Calculated properties

We ran PBEsol on a N-for-O substitution (NO) (site 5 of 6) in MgCdZnO3 (magnesium cadmium zinc oxide) (P3m1) (on 1 of 18 sublattice sites) and found that its calculated largest eigenvalue gap in the neighborhood of the Fermi level is 0.263 eV and its calculated electronic gap between occupied and empty levels is 0.000 eV. When neutral antisite Y on the Sc sublattice (YSc) (site 1 of 2) in YSc2In3N6 (yttrium scandium indium nitride) (Cm) (24 atoms per supercell) is calculated with HSE06+D3(BJ), the calculated largest eigenvalue gap in the neighborhood of the Fermi level is 2.571 eV and the calculated electronic gap between occupied and empty levels is 2.571 eV. When neutral interstitial O (O_i) in rutile SnO2 (24 atoms per supercell) is calculated with HSE06@PBE, the calculated largest eigenvalue gap in the neighborhood of the Fermi level is 2.776 eV and the calculated electronic gap between occupied and empty levels is 2.776 eV. As measured, SnO2 (P42/mnm) has a band gap of 3.7 eV (n-type). When a neutral O vacancy (next to 1 Sn and 1 Ti) in Ba2SnTiO6 (Amm2) (30-atom cell) is calculated with r2SCAN0, the calculated largest eigenvalue gap in the neighborhood of the Fermi level is 2.974 eV and the calculated electronic gap between occupied and empty levels is 2.974 eV. We ran vdW-DF-cx on a neutral Br vacancy (VBr) in Pb2BrI3 (P3m1) (24 atoms per supercell) and found that its calculated largest eigenvalue gap in the neighborhood of the Fermi level is 1.492 eV and its calculated electronic gap between occupied and empty levels is 0.316 eV. When PbSe (lead selenide) (I4/mmm) (ε_biaxial = +1%, strain plane (001)) is calculated with SCAN, the calculated largest eigenvalue gap in the neighborhood of the Fermi level is 0.592 eV and the calculated electronic gap between occupied and empty levels is 0.592 eV. When unstrained PbSe (phase not stated) is measured, the band gap is 0.27 eV (300 K, at L point). We ran HSE06 on a Ru-for-Rh substitution (RuRh) in MgRh2O4 (magnesium rhodium oxide) (I4_1/amd) (on 1 of 8 sublattice sites) and found that its calculated largest eigenvalue gap in the neighborhood of the Fermi level is 2.110 eV, its calculated electronic gap between occupied and empty levels is 2.110 eV, its net μ_spin per cell is 1 μB and its highest spin magnetic moment among all atomic sites is 0.887 μB. We ran HSE06 on a neutral S vacancy (VS) in a sheet of WS2 (tungsten sulfide) (36 atoms per supercell) and found that its calculated largest eigenvalue gap in the neighborhood of the Fermi level is 2.011 eV and its calculated electronic gap between occupied and empty levels is 2.011 eV. We ran PBEsol on In2GaAlO6 (R3) and found that its calculated largest eigenvalue gap in the neighborhood of the Fermi level is 2.131 eV and its calculated electronic gap between occupied and empty levels is 2.131 eV. When Na3AlP2 (sodium aluminum phosphide) (Ibam) is calculated with LDA, the calculated largest eigenvalue gap in the neighborhood of the Fermi level is 1.321 eV and the calculated electronic gap between occupied and empty levels is 1.321 eV. When a Cl-for-S substitution (ClS) (site 1 of 3) in ZnCd4S3Se2 (Cm) (on 1 of 9 sublattice sites) is calculated with HSE06, the calculated largest eigenvalue gap in the neighborhood of the Fermi level is 1.173 eV and the calculated electronic gap between occupied and empty levels is 0.000 eV. When a Lu-for-Sr substitution (LuSr) in cubic TiSrO3 (25% Lu substitution) is calculated with optB86b-vdW, the calculated largest eigenvalue gap in the neighborhood of the Fermi level is 2.175 eV and the calculated electronic gap between occupied and empty levels is 0.000 eV. Experiment gives undoped TiSrO3 (cubic perovskite, Pm-3m) a band gap of 3.3 eV (indirect, approximate). We ran LDA on a S-for-P substitution (SP) (next to 1 Al and 3 Ga) in AlGa2P2As (P3m1) (on 1 of 8 sublattice sites) and found that its calculated largest eigenvalue gap in the neighborhood of the Fermi level is 0.887 eV and its calculated electronic gap between occupied and empty levels is 0.000 eV. We ran HSE06@PBE on WMoTe4 (tungsten molybdenum telluride) (P-6m2) and found that its calculated largest eigenvalue gap in the neighborhood of the Fermi level is 1.145 eV and its calculated electronic gap between occupied and empty levels is 1.145 eV. When neutral antisite N on the Al sublattice (NAl) in GaAlN2 (gallium aluminum nitride) (P3m1) (36 atoms per supercell) is calculated with PBE, the calculated largest eigenvalue gap in the neighborhood of the Fermi level is 1.052 eV. We ran PBE+D3(BJ) on a S-for-N substitution (SN) (site 4 of 8) in GeSi2N4 (Pm) (on 1 of 16 sublattice sites) and found that its calculated largest eigenvalue gap in the neighborhood of the Fermi level is 2.301 eV and its calculated electronic gap between occupied and empty levels is 0.000 eV.